- Fe2PtNiN (P4/mmm, No. 123), external pressure of 10 GPa: GGA-PBEsol volume 10.5 Å³/atom
- Ca4AgGeN2 (Amm2, No. 38): MACE-MPA-0 (machine-learned potential) volume 20.3 Å³/atom
- Pt2Mo-type VNi2 (Immm), +2.4% biaxial strain in the (001) plane: GGA-PBEsol density of states within about 0.2 eV of the Fermi level 0.924 states/eV per atom, mean Fermi velocity 3.306 10⁵ m/s, energy relative to the unstrained cell 17.18 meV/atom, mean in-plane stress, positive in tension 9.903 GPa
- hexagonal close-packed argon: LDA (VWN) mean electron effective mass 0.60 m_e; vs lab value: Ar (solid, Fm-3m): electron mass = 0.5 m_e (from Wannier series of Xe impurity, impurity exciton spectra)
- nickel trialuminide (NiAl3) (Pmmm, No. 47), -2.4% (010) biaxial strain: HSE06 density of states within about 0.2 eV of the Fermi level 0.301 states/eV per atom, mean Fermi velocity 9.626 10⁵ m/s
- Ag2Cu4Al (R3m): r²SCAN calculated band gap 0.00 eV
- LiCaLuF6 (P3, No. 143), ε = +1.6% along [1-100], all other strain components zero: r²SCAN mean distance to the nearest neighbour 2.183 Å, shortest distance from Li to its first shell of neighbours 2.109 Å, longest distance from Li to its first shell of neighbours 2.252 Å
- Sr2MnWO6 (P2_1/c, No. 14), +2.4% equibiaxial strain in (100), other strain components zero: r2SCAN+rVV10 (remark: not the ground state) net magnetic moment 0.50 μB/atom
- Co3Pb2Al (I4/mmm, No. 139): r²SCAN calculated band gap 0.00 eV
- ordered Co3Si0.5Ge1.5 (Cm, No. 8), uniaxial strain ∥ [001]: -2.4%: r²SCAN volume 12.1 Å³/atom
- LiVPtZn (F-43m, No. 216): PET-OMat-S (machine-learned potential) volume 13.6 Å³/atom
- ScNiAl2 (Cmcm, No. 63), uniaxial strain ∥ [100]: +3.6%: revTPSS density of states within about 0.2 eV of the Fermi level 0.464 states/eV per atom, energy relative to the unstrained cell 8.453 meV/atom, uniaxial stress, positive in tension 5.038 GPa
- CoIn4 (Im-3m, No. 229): r²SCAN lattice constant a 6.126 Å, density 7.485 g/cm³, mean distance to the nearest neighbour 2.653 Å
- Fe3Pt2Co3 (P-4m2, No. 115): WC density of states within about 0.2 eV of the Fermi level 1.015 states/eV per atom, spin polarisation near the Fermi level -54.35 %, largest spin moment on one atom 2.823 μB
- Co5Si3 (Cmmm): r²SCAN lattice constant a 6.306 Å, lattice constant b 7.219 Å, lattice constant c 3.621 Å, density 7.634 g/cm³, mean distance to the nearest neighbour 2.334 Å
- V2GaS4 (Fd-3m, No. 227): GGA-PBEsol (remark: not the ground state) bulk modulus 90 GPa
- BaNa2GeSSe3 (Cm, No. 8): HSE06 lattice constant a 8.045 Å, lattice constant b 10.83 Å, lattice constant c 6.409 Å, density 3.982 g/cm³, mean distance to the nearest neighbour 2.527 Å
- LaCoAlGa (Cmc21): PET-OMat-S (machine-learned potential) lowest optical phonon at the zone centre (negative if imaginary) 63.92 cm⁻¹
- PtCo4Pd (P3m1): LDA net magnetic moment 1.20 μB/atom
- Hf3PbC2 (P6_3/mmc, No. 194): PET-MAD-S 1.6 (machine-learned potential) bulk modulus 150 GPa
- TiPdPt6 (C2/m, No. 12): PET-OMAD-S (machine-learned potential) volume 14.8 Å³/atom
- CdI2-type nickel(IV) oxide, uniaxial strain ∥ [1-100]: -1.6%: LDA (remark: doubtful: it relaxed to a cell whose proportions differ from the given one's by over 8%) volume 9.2 Å³/atom
- Na2Nb2Se3O (P3m1, No. 156): MACE-MPA-0 (machine-learned potential) lowest optical phonon at the zone centre (negative if imaginary) 31.54 cm⁻¹
- C18H10Cl2 (P-1, No. 2): GW (G₀W₀@PBE) calculated smallest direct gap 2.624 eV